According to r2SCAN+rVV10, the La2O4Zn (100) surface (Cmce, No. 64) has a surface energy of 1.13 J/m2. According to r2SCAN, the BaO4Si3 (11-22) surface (P-62c, No. 190) (remark: perhaps lowered by a distortion) has a surface energy of 0.07 J/m2. At the r2SCAN+rVV10 level, the (010) surface of NaPaO3 (Pnma) (remark: may be polar) shows a surface energy of 1.69 J/m2. According to r2SCAN, the perovskite CdCsF3 (310) surface has a surface energy of 0.53 J/m2. At the r2SCAN level, the (0001) surface of Zr5Sn3 (P63/mcm) shows a surface energy of 1.58 J/m2. According to PBEsol, the B11 AuTi (111) surface has a surface energy of 1.85 J/m2. At the r2SCAN level, the CuS2Sm (011) surface (P21/c, No. 14) shows a surface energy of 0.62 J/m2. At the r2SCAN level, the FeSi-type RuSi (211) surface (P213, No. 198) (remark: may be polar) shows a surface energy of 2.51 J/m2.